With DFT-PBE, we obtain for a (11-20)-oriented Pb3C2Ge surface [P3m1, no. 156] (film 8.0 angstroms in thickness) a surface energy per unit area of 0.46 J/m².
With DFT (LDA), we obtain for a (11-20)-oriented Al2CS surface [R3m, no. 160] (film 3.4 angstroms in thickness) (remark: doubtful: it includes the strain energy of another functional's geometry) a surface energy per unit area of 0.90 J/m².
Calculations on a (110)-oriented W5Mo2 surface [C2/m, no. 12] (film 12.9 angstroms in thickness) with MS2 (remark: doubtful: it includes the strain energy of another functional's geometry) yield a surface energy per unit area of 3.84 J/m².
Calculations on a (10-10)-oriented LiCaP surface [P-62m, no. 189] (film 18.0 angstroms in thickness) with PET-MAD-S 1.6+D3(BJ) (machine-learned potential) yield a surface energy per unit area of 1.30 J/m².
With DFT-PBEsol, we obtain for a (110)-oriented NaCl-type indium(II) telluride surface (film 13.1 angstroms in thickness) (remark: doubtful) a surface energy per unit area of 0.41 J/m².
Calculations on the (001) surface of Li2PtF6 (lithium hexafluoroplatinate(IV)) [P42/mnm, no. 136] (film 18.3 angstroms in thickness) with DFT (LDA) yield a surface energy per unit area of 0.59 J/m².
Calculations on a (010)-oriented orthorhombic platinum monosilicide surface [Pnma, no. 62] (film 7.2 angstroms in thickness) with DFT (r2SCAN) (remark: doubtful: it includes the strain energy of another functional's geometry) yield a surface energy per unit area of 1.59 J/m².
With PBE+D3(BJ), we obtain for the (11-20) surface of alpha-LiAlO2 [R-3m] (8.5 Å film) (remark: doubtful: it includes the strain energy of another functional's geometry) a surface energy per unit area of 2.45 J/m².
Calculations on a (11-20)-oriented O3-sodium cobalt oxide surface [R-3m, no. 166] (film 5.9 angstroms in thickness) with PW91 (remark: doubtful: it includes the strain energy of another functional's geometry) yield a surface energy per unit area of 1.53 J/m².
With DFT-PBE, we obtain for a (110)-oriented Ta2NbRu3 surface [P4/mmm, no. 123] (film 6.4 angstroms in thickness) (remark: doubtful: it includes the strain energy of another functional's geometry) a surface energy per unit area of 2.40 J/m².
With PET-OMAD-S (machine-learned potential), we obtain for the (111) surface of Pt (platinum) (film 6.9 angstroms in thickness) a surface energy per unit area of 1.63 J/m². In experiments on Pt (Fm-3m), the mean surface energy is 2.28 J/m² (polycrystal).
With SevenNet-l3i5+D3(BJ) (machine-learned potential), we obtain for a (001)-oriented HfPdSi surface [Pnma, no. 62] (film 15.0 angstroms in thickness) a surface energy per unit area of 2.64 J/m².
With PET-OMat-S (machine-learned potential), we obtain for the (110) surface of MnCoNi2 [Pmmm] (8.3 Å film) a surface energy per unit area of 1.96 J/m².
Calculations on a (11-20)-oriented hexagonal tungsten mononitride surface [P-6m2, no. 187] (film 10.0 angstroms in thickness) with optB86b-vdW (remark: doubtful: it includes the strain energy of another functional's geometry) yield a surface energy per unit area of 2.19 J/m².
Calculations on a (010)-oriented Pt2AuAg surface [C2/m, no. 12] (film 5.6 angstroms in thickness) with DFT-PBEsol yield a surface energy per unit area of 1.85 J/m².
Calculations on a (100)-oriented MnP-type nickel monosilicide surface [Pnma, no. 62] (film 7.6 angstroms in thickness) with DFT-PBEsol (remark: doubtful: it includes the strain energy of another functional's geometry) yield a surface energy per unit area of 2.56 J/m².
With PBE+D4, we obtain for a (10-10)-oriented Na2LiF3 surface [P-3m1, no. 164] (film 8.2 angstroms in thickness) (remark: doubtful: it includes the strain energy of another functional's geometry) a surface energy per unit area of 0.72 J/m².
Calculations on the (11-20) surface of SiC2 [P-3m1] (5.8 Å film) with DFT-PBEsol yield a surface energy per unit area of 1.54 J/m².
Calculations on a (101)-oriented RuNiSi4 surface [P4/mmm, no. 123] (film 6.4 angstroms in thickness) with r2SCAN+rVV10 yield a surface energy per unit area of 1.42 J/m².
Calculations on the (11-20) surface of PbSnSSe [R3m] (6.4 Å film) with DFT (r2SCAN) (remark: doubtful: it includes the strain energy of another functional's geometry) yield a surface energy per unit area of 0.41 J/m².
Calculations on a (010)-oriented TiNbO4 surface [Cmmm, no. 65] (film 10.2 angstroms in thickness) with DFT (r2SCAN) (remark: doubtful: it includes the strain energy of another functional's geometry) yield a surface energy per unit area of 0.70 J/m².
With DFT-PBEsol, we obtain for the (001) surface of ZrGeO4 (zirconium orthogermanate) [I41/a, no. 88] (film 5.3 angstroms in thickness) a surface energy per unit area of 1.05 J/m².
Calculations on the (11-20) surface of BaSi2 (barium silicide) [P6/mmm, no. 191] (film 12.3 angstroms in thickness) with DFT-PBEsol yield a surface energy per unit area of 0.49 J/m².
Calculations on the (110) surface of LiRh2As [Fm-3m] (8.3 Å film) with BLYP yield a surface energy per unit area of 0.68 J/m².
With RPBE, we obtain for a (100)-oriented FeCoNi surface [Imm2, no. 44] (film 6.2 angstroms in thickness) (remark: doubtful: it includes the strain energy of another functional's geometry) a surface energy per unit area of 2.35 J/m².
With SevenNet-l3i5 (machine-learned potential), we obtain for a (001)-oriented Ba2IrO4 surface [I4/mmm, no. 139] (film 19.6 angstroms in thickness) a surface energy per unit area of 0.36 J/m².
With DFT (r2SCAN), we obtain for a (110)-oriented TiVSi4 surface [F222, no. 22] (film 8.1 angstroms in thickness) (remark: doubtful: it includes the strain energy of another functional's geometry) a surface energy per unit area of 2.42 J/m².
Calculations on a (010)-oriented MgZn2O3 surface [Imm2, no. 44] (film 19.6 angstroms in thickness) with SevenNet-l3i5+D3(BJ) (machine-learned potential) yield a surface energy per unit area of 1.21 J/m².
Calculations on the (100) surface of In2Te5 (diindium pentatelluride) [I4/m, no. 87] (film 12.0 angstroms in thickness) with PET-OMat-S (machine-learned potential) yield a surface energy per unit area of 0.14 J/m².
Calculations on the (100) surface of LaCuOSe (lanthanum copper oxyselenide) [P4/nmm, no. 129] (film 6.0 angstroms in thickness) with MACE-MPA-0 (machine-learned potential) yield a surface energy per unit area of 0.80 J/m².
With r2SCAN+rVV10, we obtain for the (100) surface of GeSiN2O [P21] (14.4 Å film) (remark: doubtful: it includes the strain energy of another functional's geometry) a surface energy per unit area of 1.94 J/m².
Calculations on the (001) surface of β-MnO2 [P42/mnm] (4.3 Å film) with DFT-PBE (remark: not the ground state) yield a surface energy per unit area of 1.96 J/m².